compound & space group & system & theory & remark & result \\
\hline
zinc-blende SiGe & F-43m & Sb on Si's site, an ordered alloy, charge +1, atom: Ge with 3 Si at 2.39 Å and 1 Sb at 2.61 Å, 2.6 Å from the defect & PBEsol ΔSCF on r2SCAN geometries & such values missed their lab check; one k-point can split like atoms by about 0.3 eV & core-level Ge 2p binding-energy shift (relative to the perfect crystal) 0.47 eV \\
dissociation of an isolated AlClBr2 molecule into AlBr2 and Cl⁻ upon capture of a free electron & - & - & CCSD(T)//ωB97X-D3(BJ) & not checked against measurements & thermochemical threshold energy at 0 K 1.38 eV \\
amorphous In-Zn-O with In:Zn = 1:1 & - & In atom (bonded to 6 O; 3.38 Å from the defect) at an O vacancy (charge +2; the missing O was bonded to 4 In; nearest metals In at 2.1 Å, In at 2.3 Å, In at 2.3 Å, In at 2.6 Å and Zn at 3.0 Å) & LAK on r2SCAN geometries & such values missed their lab check, which had only other elements; a learned potential made the glass & quadrupole coupling C_Q of ¹¹⁵In 120 MHz \\
amorphous In-Zn oxide (In:Zn = 1:3) & - & O atom (bonded to 1 In and 3 Zn; 2.97 Å from the defect) at an O vacancy holding one H (charge -1; as H on metal; the missing O was bonded to 1 In and 3 Zn; nearest metals In at 1.4 Å, Zn at 1.8 Å, Zn at 2.1 Å, Zn at 2.7 Å and Zn at 3.3 Å) & r2SCAN & such values missed their lab check; a learned potential made the glass; it may ionize in a larger cell; metals trap two of the electrons, and in HSE06 such forms are almost never as stable as charge +1 & quadrupole coupling C_Q of ¹⁷O 2.74 MHz; field-gradient asymmetry η 0.81 \\
reaction IrO(Cp)* → IrO* + (Cp)* on Ir(211) & - & - & r2SCAN+rVV10//rev-vdW-DF2 & the same calculation in rev-vdW-DF2 missed its lab check; no saddle, as the path falls straight to the products; the top lies below the separated reactants or products & energy of the proposed path's top above the adsorbed reactant -0.07 eV \\
TiCl4/c-TaN(100), clean surface, distorted & - & coverage 0.65 per nm², intact & vdW-DF2 & the thin slab distorts; the surface is metastable, as it has a lower form & shortest bond from adsorbate Ti to surface Ta 2.87 Å \\
reaction BF2Br(g) → BFBr(g) + F(g) & - & - & B2GP-PLYP-D3(BJ)//ωB97X-D3(BJ) & not checked against measurements & bond dissociation energy at 0 K 7.11 eV \\
aqueous oxidation of the Si-Si bond of Si(SiH3)F2-SiH3 (a cluster model of silicon) by peracetic acid with HF & - & 3 further explicit waters, etchant at 1 mol/L, its parts already together, multistep oxidation & LC-ωPBE-D3(BJ)/SMD//B3LYP-D4 & this method missed its lab check & Gibbs energy barrier at 25 °C (largest rise from the reactants or any minimum reached first) 71.5 kJ/mol; log10 of the Eyring rate per bond in s⁻¹ (25 °C, 1 mol/L of preassociated etchant) 0.3 \\
4H-SiC & P63mc & Mg on Si's site, in its lowest form at each charge & HSE06 & not checked against measurements & relaxation volume (charge 0) 7.5 Å³; slope of the formation energy with tensile biaxial strain in the (001) plane (charge 0) -149 meV/%; slope of the formation energy with tensile strain under uniaxial stress along [100] (charge 0) -59 meV/% \\
vapor-phase conversion of PtCl2(CO)2 into Pt(SiH2Cl)Cl3(CO)2 via SiH2Cl2 oxidative addition & - & - & r2SCAN-D4//ωB97X-D3(BJ) & the same calculation in ωB97M-V missed its lab check on transition metals' reaction enthalpies & reaction enthalpy at 298 K 134.2 kJ/mol \\
low-density a-InGaZnO4 (ρ = 5.24 g/cm³) & - & O atom (bonded to 2 In and 2 Zn; 3.32 Å from the defect) at interstitial H (charge +1; as a hydroxyl; nearest metals Zn at 2.5 Å, Zn at 2.5 Å, In at 2.8 Å, In at 2.8 Å and Ga at 2.9 Å) & HSE06 on r2SCAN geometries & such values missed their lab check; a learned potential made the glass; includes a lasting rearrangement of the glass & quadrupole coupling C_Q of ¹⁷O 4.04 MHz \\
amorphous In-Zn-O with In:Zn = 1:5 & - & Zn atom (bonded to 4 O; 3.99 Å from the defect) at an O vacancy (charge +2; the missing O was bonded to 4 Zn; nearest metals Zn at 2.1 Å, Zn at 2.5 Å, Zn at 2.6 Å, Zn at 2.7 Å and Zn at 3.7 Å) & r2SCAN & such values missed their lab check; a learned potential made the glass; includes a lasting rearrangement of the glass & quadrupole coupling C_Q of ⁶⁷Zn -24.8 MHz; field-gradient asymmetry η 0.27 \\
amorphous Al2O3 with 7.2 OH per nm² & - & Mo(CO)6 adsorbed on a full inhibitor layer of methanethiol (bound by MeSH + OH* → CH3S* + H2O; 4.5 per nm²), less one molecule per cell,, 1.11 nm² cell & transition-state theory on HSE06-D3(BJ)//r2SCAN+rVV10 & not checked against measurements; one patch of a glass that a learned potential made; the slab has a lower form; with estimated vibrations & Arrhenius activation energy of molecular desorption (250 °C) 0.73 eV; log10 of the rate constant of molecular desorption in s⁻¹ (150 °C) 7.7; log10 of the rate constant of molecular desorption in s⁻¹ (250 °C) 9.4; log10 of the rate constant of molecular desorption in s⁻¹ (350 °C) 10.5 \\
gaseous SiFCl3 & - & name: trichlorofluorosilane & PBE0-D3(BJ)//ωB97X-D3(BJ) & this method's mean absolute error is over its lab check's limit & adiabatic electron affinity 0.70 eV \\
diffusion of subsurface H toward the Al-terminated RuAl(100) surface & - & the most weakly bound atom of an adsorbed layer of 9.8 H atoms/nm² (7 per cell), with the others left on the surface, from its most stable site up to 2.15 Å deep to that on the surface, no tunneling & RPBE + harmonic transition-state theory on rescaled rev-vdW-DF2 geometries and vibrations & not checked against measurements & log10 of the rate constant in s⁻¹ (200 °C) 11.4; log10 of the rate constant in s⁻¹ (300 °C) 11.7; log10 of the rate constant in s⁻¹ (400 °C) 12.0 \\
the gas-phase silylation SnCl4 + SiH4 → Sn(SiH3)Cl3 + HCl & - & - & transition-state theory with Eckart tunneling on PBE0-D3(BJ)//ωB97X-D3(BJ) & not checked against measurements & log10 of the rate constant in cm³ molecule⁻¹ s⁻¹ (100 °C, high-pressure limit) -36.7; log10 of the rate constant in cm³ molecule⁻¹ s⁻¹ (200 °C, high-pressure limit) -31.6; log10 of the rate constant in cm³ molecule⁻¹ s⁻¹ (300 °C, high-pressure limit) -28.2; log10 of the rate constant in cm³ molecule⁻¹ s⁻¹ (400 °C, high-pressure limit) -25.7 \\
the gas-phase reaction BH2(NH2) → BH2 + NH2 & - & - & a collision-limit estimate on PBE0-D3(BJ) & not checked against measurements & log10 of an upper bound on the high-pressure rate constant in s⁻¹ (200 °C) -45.9; log10 of an upper bound on the high-pressure rate constant in s⁻¹ (300 °C) -34.7; log10 of an upper bound on the high-pressure rate constant in s⁻¹ (400 °C) -26.7 \\
a Si vacancy near the interface of SiO2 on the polar faces of 4H-SiC & - & 3.2 Å into the 4H-SiC from interface 1, the Si face, (0001), of 4H-SiC against SiO2, at a site bonded to 4 C & TASK & one site in one model; shallow levels aren't counted; the defect moves or rebonds away from this site & stable charge with the Fermi level at the VBM of 4H-SiC 2 e; stable charge with the Fermi level at the CBM of 4H-SiC -4 e \\
Al(acac) adsorbed on Al/Co-terminated CoAl(110) & - & acac: acetylacetonate & rev-vdW-DF2 & - & net Bader charge on the adsorbate 0.94 e; work function change on adsorption (one adsorbate per 0.91 nm²) -1.58 eV; highest harmonic wavenumber of the adsorbate 3119 cm-1 \\
amorphous Si52N56H16 (a model of Si-rich SiN:H at 13 at.% H concentration) & - & reaction Si-H + H2O → Si-OH + H2 of one molecule with one Si-H bond, at one 1.49 Å bond picked for a low transition state and for a low product, with the attacked Si bonded to 2 H and 2 N, and the leaving H to 1 Si & PBE0-D3(BJ) on r2SCAN+rVV10 geometries & barely checked against measurements; the glass is a bond-switching model; probably about 0.2 eV too low, to judge by coupled cluster on molecules & transition-state energy (relative to the free gas and the empty glass) 0.90 eV; activation barrier (from the molecule's lowest state beside the bond) 1.36 eV \\
amorphous HfO2 with 6.7 OH per 100 Å² of surface & - & reaction MoOF4 → MoOF3* + F*, 1.19 nm² cell & optB88-vdW//r2SCAN+rVV10 & r2SCAN+rVV10 missed its lab check on barriers; a higher saddle may lie on the way; one patch of a glass that a learned potential made; other bonds change too & transition-state energy (relative to the separated reactants) -1.33 eV \\
polar o-phase (Pca21) Hf0.5Zr0.5O2 (111) layer between two grounded Ag (111) contacts & - & 6 cation planes thick, ordered alloy, fcc Ag strained to fit the film, abrupt single-domain model, polarization counted from cubic fluorite & r2SCAN+rVV10 & not checked against measurements; the electrode is strained by up to 6.6%; an electrode reconstructed & out-of-plane zero-field polarization of the structure in the film's middle (counted from cubic fluorite) 24.5 μC/cm²; electric displacement field in the film's middle 22.3 μC/cm²; out-of-plane strain in the film's middle (relative to the bulk at the same in-plane lattice) 0.1 % \\
H-covered Co(0001) (θ = 1 ML, fcc sites) & - & surface Co atom (bonded to 3 H and 9 Co; level with the surface's top heavy atom; one of 16 alike) & RPBE ΔSCF on r2SCAN+rVV10 geometries & about the mean of a spin-split line & core-level Co 2p3/2 binding-energy shift (relative to the substrate's own line) -0.04 eV \\
product complex of the gas-phase ligand exchange Ir(MeCp)(chd) + Al(CH3)3 → Ir(CH3)(chd) + Al(MeCp)(CH3)2 & - & singlet; chd: 1,3-cyclohexadiene & PBE0-D3(BJ)//ωB97X-D3(BJ) & not checked against measurements & enthalpy at 298 K relative to the separated reactants 17.4 kJ/mol \\
isolated slab with 6 metal-atom layers built from bulk ferroelectric Pca21 ZrO2 in the (100) orientation & - & polar axis c, at +3% biaxial strain, bare & r2SCAN+rVV10 & not checked against measurements; it may have no barrier to the lower form; only metastable & mean bond length of O bound to 2 cations (at the face with the higher vacuum level) 2.04 Å; mean Bader charge of O bound to 2 cations (at the face with the higher vacuum level) -1.28 e; mean bond length of O bound to 3 cations (at the face with the higher vacuum level) 2.10 Å; mean Bader charge of O bound to 3 cations (at the face with the higher vacuum level) -1.33 e \\
gaseous Ta(NtBu)F3⁻ & - & doublet, anion of: (tert-butylimido)trifluorotantalum & ωB97X-D3(BJ) & - & largest F-Ta-N angle 135 degrees \\
gas-phase dissociation Mo(iPr)Cl5 → Mo(iPr)Cl4 + Cl & - & - & r2SCAN-D4//ωB97X-D3(BJ) & not checked against measurements & bond dissociation energy at 0 K 1.73 eV \\
Si in fcc Rh at the Σ = 11 symmetric tilt boundary, GB plane (113), rotation axis [1-10] & - & one solute atom per 0.84 nm² & RPBE & the same calculation in r2SCAN missed its lab check & segregation energy from a substitutional site in bulk Rh (negative if bound) (most stable site) -0.29 eV \\
N on O's site in amorphous In-Ga-Zn oxide (In:Ga:Zn = 1:1:4) & - & at an O site originally bonded to Zn at 1.90 Å, Zn at 1.91 Å, In at 2.07 Å & HISS & a learned potential made the glass; not checked against measurements, and a related check on crystals missed; a single hole may be bound too weakly; one site in one model; may include the glass's own relaxation; includes a lasting rearrangement of the glass & effective correlation energy U 0.75 eV \\
elementary step star-C4(ads) → CCC(ads) + C(ads) on the Si termination of NiSi2(111) & - & star-C4: three bare carbon atoms around a fourth & optB88-vdW//rev-vdW-DF2 & the same calculation in rev-vdW-DF2 missed its lab check; the surface itself rearranges; the barrier may be far too high, as the path may not begin at the reactant's lowest pose & activation barrier from the adsorbed reactant 0.93 eV \\
single yttrium adatom on suspended monolayer MoTe2 (1H polytype) without defects & - & - & HSE06+rVV10 on r2SCAN+rVV10 geometries & not checked against measurements; assumes that the spin changes freely & barrier to pass through the sheet from its deepest site 2.17 eV \\
gas-phase reaction B(NMe2)(OH)2 → B(NMe2)(OH) + OH & - & - & CCSD(T)//PBE0-D3(BJ) & not checked against measurements & bond dissociation enthalpy at 298 K 595.5 kJ/mol \\